Calculations on YFeCd5 intermetallic [#123] (under biaxial strain of -1.6% in the (110) plane) with DFT-r2SCAN (remark: not the ground state) yield a near-Fermi-level density of states (DOS, window half-width ≈ 0.4 eV) of 0.593 states/eV per atom and a largest local spin magnetic moment μ_spin of 2.846 μB.

Calculations on TiMoAlC (titanium molybdenum aluminum carbide) [#164] with DFT (LDA) yield a near-Fermi-level density of states (DOS, window half-width ≈ 0.2 eV) of 0.297 states/eV per atom.

With DFT-r2SCAN, we obtain for FeGeAl [#107] a net magnetic moment μ of 0.33 μ_B/atom.

Calculations on Y3TiO (yttrium titanium oxide) [#221] with DFT-PBEsol yield a stiffness matrix element C44 of 56.81 GPa, a largest local spin magnetic moment μ_spin of 0.379 μB, a νH of 0.264, a polycrystalline longitudinal sound velocity of 4.988 km/s, an isotropic aggregate VS of 2.825 km/s and a Debye temperature (elastic) of 339.6 K.

With DFT-HSE06, we obtain for InVO4 (indium vanadium oxide) [#88] (sheared by +1.5% between the [100] and [001] axes) an electron effective mass m* of 1.01 m₀.

With DFT-r2SCAN, we obtain for GeTe2 [#205] a polycrystalline longitudinal sound velocity of 2.905 km/s, an isotropic aggregate VS of 1.251 km/s and a Debye temperature (elastic) of 133.7 K.

Calculations on Al3B3N5Sb [#8] (under 2.5 GPa pressure) with rev-vdW-DF2 (remark: doubtful) yield a near-Fermi-level density of states (DOS, window half-width ≈ 0.4 eV) of 0.167 states/eV per atom.

With rev-vdW-DF2, we obtain for Hf2VS6 [R-3] (-1.5% biaxial strain in the (0001) plane) a lattice parameter a of 5.972 Å, a cell parameter along the c axis of 17.32 Å, a density of 5.591 g/cm^3, a ⟨dNN⟩ of 2.426 Å, a shortest bond length from V to its first coordination sphere of 2.401 Å and a maximum first-shell V–neighbour separation r_max of 2.401 Å.

With v2-sregTM, we obtain for YMn2Sn2 [I4/mmm] (remark: not the ground state) a near-Fermi-level density of states (DOS, window half-width ≈ 0.2 eV) of 0.789 states/eV per atom, a spin polarization near EF of -54.96 % and a largest local spin magnetic moment μ_spin of 3.650 μB.

With DFT-r2SCAN, we obtain for a sheet of TiSn3Se8 an E_vac − E_VBM of 6.06 eV.

With DFT-PBEsol, we obtain for YRuPO [#129] (under biaxial strain of +0.5% in the (001) plane) a volume of 15.2 Å³ per atom.

Calculations on BaTa2S6 [C2/m] (+1% biaxial strain in the (100) plane) with DFT-PBEsol yield an electron effective mass m* of 0.79 m₀.

Calculations on MgLa3N [Pmmm] (-3% biaxial strain in the (010) plane, other dimensions held) with HSE12s yield a calculated band gap of 0.00 eV.

Calculations on ScCrO4 (scandium chromium oxide) [#141] (AFM stacking of FM (001) layers) with DFT-PBEsol yield a volume of 11.5 Å³ per atom.

With HISS, we obtain for Lu2FeGaC [P4/mmm] a volume of 16.5 Å³ per atom.

With optB88-vdW, we obtain for Mo3Se4Te2 [#156] (under 2 GPa pressure) a calculated band gap of 0.47 eV.

Calculations on WRu2Pt intermetallic [#38] with WC yield a near-Fermi-level density of states (DOS, window half-width ≈ 0.2 eV) of 0.774 states/eV per atom.

Calculations on Cr2NiAu intermetallic [#123] (uniaxial [110] strain of -1.2%) with PBEsol+DMFT yield a largest lasting magnetic moment of any d shell in the paramagnetic regime of 2.022 μB and a max. d-shell μ_inst of 2.830 μB.

Calculations on Hf2ZrSnS8 (hafnium zirconium tin sulfide) [#12] with r²SCAN+D3(BJ) yield an E_f of -1.51 eV atom⁻¹.

Calculations on SiS2-type BeCl2 with LDA+SOC yield a mh* (harmonic average over directions) of 2.829 m₀.

With r²SCAN+SOC, we obtain for TaNb [I41/amd] a near-Fermi-level density of states (DOS, window half-width ≈ 0.4 eV) of 1.361 states/eV per atom.

With HSE12, we obtain for Ga2S2Te [#166] a calculated band gap of 0.00 eV.

Calculations on SrB2Te4 [#97] with DFT-r2SCAN (remark: doubtful: it includes the strain energy of another functional's geometry) yield an E_f of -0.36 eV atom⁻¹.

With HSE06+D3(BJ), we obtain for C16H4F6P2Te2 [#2] a calculated minimum direct band gap of 1.664 eV.